Calculated properties

Compound, Symmetry, System, Method, Result
NbWS4, "Cm, #8", -, GFN1-xTB (tight binding), DOS within ~0.2 eV of EF 0.733 states/eV per atom
PtSn2, "I4/mmm, #139", lattice parameters set to PtBi2 values, rSCAN, DOS within ~0.2 eV of EF 0.498 states/eV per atom; mean magnitude of the group velocity on the Fermi surface 8.260 10⁵ m/s